DFT results

Within ωB97M-V//ωB97X-D3(BJ), the gas-phase dissociative ionization e⁻ + AlH3(NEtMe2) → AlH3⁺ + NEtMe2 + 2 e⁻ (remark: not checked against measurements) is found to have a 0 K thermochemical threshold energy of 11.71 eV.
the gas-phase dissociative ionization e⁻ + GeMe3(OtBu) → GeMe2(OtBu) + CH3⁺ + 2 e⁻ was studied in ωB97M-V//ωB97X-D3(BJ) (remark: not checked against measurements), where its 0 K thermochemical threshold energy equals 13.12 eV.
Within ωB97M-V//ωB97X-D3(BJ), the gas-phase ion-pair formation e⁻ + mmp → CH3OCH2C(CH3)2⁺ + O⁻ + e⁻ (parent molecule: 1-methoxy-2-methyl-2-propoxyl radical) (remark: not checked against measurements) is found to have a 0 K thermochemical threshold energy of 9.07 eV.
Within PBE0-D3(BJ)//ωB97X-D3(BJ), the gas-phase dissociative electron attachment e⁻ + V(OMe) → V + OCH3⁻ (remark: not checked against measurements; a ground state's spin is unsure) is found to have a 0 K thermochemical threshold energy of 2.75 eV.
Within B2GP-PLYP-D3(BJ)//ωB97X-D3(BJ), the gas-phase DEA reaction CFI3 + e⁻ → CFI2⁻ + I (remark: not checked against measurements) is found to have a 0 K thermochemical threshold energy of -0.58 eV.
Within r²SCAN-D4//ωB97X-D3(BJ), the gas-phase dissociative ionization e⁻ + AlMe2(SiH3) → AlMe2⁺ + SiH3 + 2 e⁻ (remark: not checked against measurements) is found to have a 0 K thermochemical threshold energy of 9.06 eV.
Within ωB97M-V//ωB97X-D3(BJ), dissociative ionization of gaseous Ti(NH3) to Ti + NH3⁺ + 2 e⁻ by electron impact (remark: not checked against measurements; a ground state's spin is unsure) is found to have a 0 K thermochemical threshold energy of 10.73 eV.
Within PBE0-D3(BJ)//ωB97X-D3(BJ), the gas-phase dissociative electron attachment e⁻ + SiH2ClBr → SiHClBr⁻ + H (remark: not checked against measurements) is found to have a 0 K thermochemical threshold energy of 1.29 eV.
Within B2GP-PLYP-D3(BJ)//ωB97X-D3(BJ), the gas-phase ion-pair formation e⁻ + Hhfac → CF3C(OH)CC(O)CF3⁺ (rearranged) + H⁻ + e⁻ (parent molecule: hexafluoroacetylacetone (enol)) (remark: not checked against measurements) is found to have a 0 K thermochemical threshold energy of 14.02 eV.
Within CCSD(T)//ωB97X-D3(BJ), the gas-phase dissociative ionization e⁻ + BMe2(OSiH3) → BMe2 + SiH3O⁺ (rearranged) + 2 e⁻ (remark: not checked against measurements) is found to have a 0 K thermochemical threshold energy of 12.63 eV.
Within r²SCAN-D4//ωB97X-D3(BJ), the gas-phase dissociative electron attachment e⁻ + Si(OH)3(OEt) → Si(OH)3 + OEt⁻ (remark: not checked against measurements) is found to have a 0 K thermochemical threshold energy of 3.43 eV.
the reaction V(SH)2(g) + e⁻ → V(SH)⁻(g) + SH(g) was studied in r²SCAN-D4//ωB97X-D3(BJ) (remark: not checked against measurements), where its 0 K thermochemical threshold energy equals 2.62 eV.
the electron-induced dipolar dissociation of gaseous BOCl2 into O⁻ and BCl2⁺ was studied in ωB97M-V//ωB97X-D3(BJ) (remark: not checked against measurements), where its 0 K thermochemical threshold energy equals 11.65 eV.
Within CCSD(T)//ωB97X-D3(BJ), the gas-phase DEA reaction AsOI + e⁻ → AsO⁻ + I (remark: not checked against measurements) is found to have a 0 K thermochemical threshold energy of 0.86 eV.
Within ωB97M-V//ωB97X-D3(BJ), the gas-phase dissociative electron attachment e⁻ + Cr(PF3)2 → Cr(PF3) + PF3⁻ (remark: not checked against measurements) is found to have a 0 K thermochemical threshold energy of 0.67 eV.
the gas-phase dissociative electron attachment e⁻ + PCl2(NHtBu) → PCl(NHtBu) + Cl⁻ was studied in PBE0-D3(BJ)//ωB97X-D3(BJ) (remark: not checked against measurements), where its 0 K thermochemical threshold energy equals -0.08 eV.
Within B2GP-PLYP-D3(BJ)//ωB97X-D3(BJ), the gas-phase ion-pair formation e⁻ + Rh(MeCp)2 → Rh(MeCp)⁺ + MeCp⁻ + e⁻ (remark: not checked against measurements) is found to have a 0 K thermochemical threshold energy of 8.72 eV.
Within CCSD(T)//ωB97X-D3(BJ), the reaction SiH3(OCH2CF3)(g) + e⁻ → SiH3⁻(g) + OCH2CF3(g) (remark: not checked against measurements) is found to have a 0 K thermochemical threshold energy of 3.43 eV.
the gas-phase dissociative electron attachment e⁻ + GeMe3(iPr) → GeMe2(iPr) + CH3⁻ was studied in PBE0-D3(BJ)//ωB97X-D3(BJ) (remark: not checked against measurements), where its 0 K thermochemical threshold energy equals 3.41 eV.
Within r²SCAN-D4//ωB97X-D3(BJ), the gas-phase ion-pair formation e⁻ + MoCp(NH2)2 → Mo(NH2)2⁺ + Cp⁻ + e⁻ (remark: not checked against measurements; a ground state's spin is unsure) is found to have a 0 K thermochemical threshold energy of 8.34 eV.
the gas-phase dissociative ionization e⁻ + In(allyl)Me2 → In(allyl)Me + CH3⁺ + 2 e⁻ was studied in ωB97M-V//ωB97X-D3(BJ) (remark: not checked against measurements), where its 0 K thermochemical threshold energy equals 12.43 eV.
Within B2GP-PLYP-D3(BJ)//ωB97X-D3(BJ), dissociative electron attachment to gas-phase YCl2I yielding Cl⁻ and YClI (remark: not checked against measurements) is found to have a 0 K thermochemical threshold energy of 1.71 eV.
Within CCSD(T)//ωB97X-D3(BJ), the gas-phase dissociative ionization e⁻ + MoHF4 → MoF4 + H⁺ + 2 e⁻ (remark: not checked against measurements) is found to have a 0 K thermochemical threshold energy of 15.42 eV.
Within ωB97M-V//ωB97X-D3(BJ), the gas-phase DEA reaction GaFBr2 + e⁻ → GaFBr⁻ + Br (remark: not checked against measurements) is found to have a 0 K thermochemical threshold energy of 0.34 eV.
the gas-phase dissociative electron attachment e⁻ + HfF(NMe2)2 → HfF(NMe2) + NMe2⁻ was studied in PBE0-D3(BJ)//ωB97X-D3(BJ) (remark: not checked against measurements), where its 0 K thermochemical threshold energy equals 3.47 eV.
electron-induced heterolytic cleavage of gas-phase W(NH2) into the W cation and the NH2 anion was studied in r²SCAN-D4//ωB97X-D3(BJ) (remark: not checked against measurements; a ground state's spin is unsure), where its 0 K thermochemical threshold energy equals 10.70 eV.
electron-impact ion-pair formation from gas-phase Lu(OH)3 yielding Lu(OH)2⁺ and OH⁻ was studied in PBE0-D3(BJ)//ωB97X-D3(BJ) (remark: not checked against measurements), where its 0 K thermochemical threshold energy equals 9.46 eV.
Within ωB97M-V//ωB97X-D3(BJ), the gas-phase ion-pair formation e⁻ + InH2(SMe) → InH2⁺ + SMe⁻ + e⁻ (remark: not checked against measurements) is found to have a 0 K thermochemical threshold energy of 7.97 eV.
the polar dissociation of an isolated Mo(CO)4(PH3) molecule to Mo(CO)3(PH3)⁻ and CO⁺ by electron impact was studied in B2GP-PLYP-D3(BJ)//ωB97X-D3(BJ) (remark: not checked against measurements), where its 0 K thermochemical threshold energy equals 14.49 eV.
the gas-phase dissociative ionization e⁻ + Zn(EtCp)2 → Zn(EtCp)⁺ + EtCp + 2 e⁻ was studied in PBE0-D3(BJ)//ωB97X-D3(BJ) (remark: not checked against measurements), where its 0 K thermochemical threshold energy equals 9.82 eV.
the gas-phase dissociative electron attachment e⁻ + RuCpCl → RuCl⁻ + Cp was studied in PBE0-D3(BJ)//ωB97X-D3(BJ) (remark: not checked against measurements), where its 0 K thermochemical threshold energy equals 2.95 eV.
Within r²SCAN-D4//ωB97X-D3(BJ), dissociative electron attachment to gas-phase RuF5 yielding F⁻ and RuF4 (remark: not checked against measurements) is found to have a 0 K thermochemical threshold energy of -0.24 eV.